* C₂NNb₃ (P3̄m1): DFT (r2SCAN) bulk modulus 312 GPa
* Bi₈Ni₈O₂₃ (Pmc2₁): r²SCAN+U bulk modulus 118 GPa
* C₃N₂Nb₂Ti₃ (R3m): DFT (r2SCAN) bulk modulus 293 GPa
* Ca2HgAs2 (Cmc21): DFT (r2SCAN) bulk modulus 47 GPa
* B₆ReW₂ (Cmcm): DFT (r2SCAN) bulk modulus 333 GPa
* CrF₆Rh (P312): r²SCAN+U bulk modulus 104 GPa
* FeGaRh2O6 (R3): r²SCAN+U bulk modulus 230 GPa
* AuBa₂P (Cmcm): r²SCAN+rVV10 bulk modulus 33 GPa
* LaGdCuTiO6 (P-1): r²SCAN+U bulk modulus 167 GPa
* Li₂N₄Zr₃ (P3̄m1): DFT (r2SCAN) bulk modulus 173 GPa
* As₂Ga₄S₃ (Cmc2₁): r²SCAN+rVV10 bulk modulus 46 GPa
* CuGaSSe (I2₁2₁2₁): DFT (r2SCAN) bulk modulus 77 GPa
* GePd₂Sr (R3̄m): DFT (r2SCAN) bulk modulus 71 GPa
* Si₅Ta₆ (Ibam): DFT (r2SCAN) bulk modulus 217 GPa
* Al₂GaTi (I4/mmm): DFT (r2SCAN) bulk modulus 115 GPa
* Ag₂CdS₄Sn (Pc): DFT (r2SCAN) bulk modulus 56 GPa
* dilithium telluride (Li₂Te) (P4/nmm): DFT (r2SCAN) bulk modulus 26 GPa
* CuSnTi (P6₃mc): r²SCAN+rVV10 bulk modulus 107 GPa
* Hg₃O₁₂SrTi₄ (R3̄): DFT (r2SCAN) bulk modulus 158 GPa
* BNi₆Si₂ (P6̄2m): DFT (PBEsol) bulk modulus 237 GPa
* AuSi₃Sr₂ (Fmmm): DFT (r2SCAN) bulk modulus 70 GPa
* Ba₂InNaTe₃ (R3m): r²SCAN+rVV10 bulk modulus 20 GPa
* Pb7Mn2Si6O21 (R32): DFT (r2SCAN) bulk modulus 55 GPa
* Al₂B₂CoFeMn (P2/m): DFT (r2SCAN) bulk modulus 176 GPa